First-principles data

| Compound | Space group | System | Theory | Result |
|---|---|---|---|---|
| Al3W4 | I4/mmm | - | WC | electronic DOS in a window of about ±0.2 eV centered on the Fermi energy 0.482 states/eV per atom |
| TeP2 | P-3m1 | at 1 GPa | optB88-vdW | electronic DOS in a window of about ±0.2 eV centered on the Fermi energy 0.172 states/eV per atom |
| monoclinic trinickel tetraselenide | - | - | HSE12s | electronic DOS in a window of about ±0.2 eV centered on the Fermi energy 0.334 states/eV per atom |
| Co6VGe | P4/mmm | - | LDA | electronic DOS in a window of about ±0.2 eV centered on the Fermi energy 1.387 states/eV per atom; spin polarization P close to the Fermi level -21.92 %; max. atomic spin moment m_s 1.268 Bohr magnetons |
| Cu2SrO3 | Cmmm | -1.5% [001] uniaxial strain | HSE06 | electronic DOS in a window of about ±0.2 eV centered on the Fermi energy 0.192 states/eV per atom |
| Ga4CuIr3La2 | P-4m2 | +2% (110) biaxial strain | HSEsol | electronic DOS in a window of about ±0.2 eV centered on the Fermi energy 0.550 states/eV per atom; strain energy 3.648 meV per atom; avg. in-plane stress (+ = tension) 1.440 GPa |
| CrFe3 | R-3m | - | LDA | electronic DOS in a window of about ±0.2 eV centered on the Fermi energy 1.163 states/eV per atom; mean Fermi velocity ⟨v_F⟩ 3.025 10⁵ m/s; spin polarization P close to the Fermi level 21.19 %; max. atomic spin moment m_s 1.955 Bohr magnetons |
| FeY2O4 | I4/mmm | - | WC | electronic DOS in a window of about ±0.2 eV centered on the Fermi energy 0.311 states/eV per atom; spin polarization P close to the Fermi level -44.12 %; max. atomic spin moment m_s 2.543 Bohr magnetons |
| CoPd4Mg5 | P4/mmm | - | rMGGAC | electronic DOS in a window of about ±0.2 eV centered on the Fermi energy 0.363 states/eV per atom |
| GaNi2Ti | P4/mmm | +0.8% (001) biaxial strain | LAK | electronic DOS in a window of about ±0.2 eV centered on the Fermi energy 0.736 states/eV per atom; mean Fermi velocity ⟨v_F⟩ 2.730 10⁵ m/s |
| scandium phosphide | P-6m2 | - | HSE06 | electronic DOS in a window of about ±0.2 eV centered on the Fermi energy 0.056 states/eV per atom |
| Ga2Mn | P4/mmm | - | WC | electronic DOS in a window of about ±0.2 eV centered on the Fermi energy 0.447 states/eV per atom; mean Fermi velocity ⟨v_F⟩ 4.214 10⁵ m/s; spin polarization P close to the Fermi level -2.81 %; max. atomic spin moment m_s 1.644 Bohr magnetons |